DFT results

| compound | space group | functional | result |
|---|---|---|---|
| LaIBr2 | Cmcm, no. 63 | r²SCAN+rVV10 | electric field gradient V_zz at La 6.14 ×10²¹ V/m²; lanthanum electric field gradient (EFG) asymmetry parameter 0.95; magnitude of C_Q(La) 30.6 MHz; highest nuclear quadrupole resonance frequency of lanthanum 5.92 MHz; electric field gradient V_zz at I -24.2 ×10²¹ V/m²; iodine electric field gradient (EFG) asymmetry parameter 0.38 |
| CeB2O4F | Pbca, no. 61 | r²SCAN+U | electric field gradient V_zz at F -2.26 ×10²¹ V/m²; fluorine electric field gradient (EFG) asymmetry parameter 0.35 |
| RbKThBr6 | P-31c, no. 163 | r²SCAN+rVV10 | electric field gradient V_zz at Rb 1.63 ×10²¹ V/m²; rubidium electric field gradient (EFG) asymmetry parameter 0.00; magnitude of C_Q(Rb) 5.25 MHz; highest nuclear quadrupole resonance frequency of rubidium 2.63 MHz; electric field gradient V_zz at K 0.62 ×10²¹ V/m²; potassium electric field gradient (EFG) asymmetry parameter 0.00 |
| Mg3Si2 | P4_32_12, no. 96 | r2SCAN meta-GGA | electric field gradient V_zz at Si 1.61 ×10²¹ V/m²; silicon electric field gradient (EFG) asymmetry parameter 0.69 |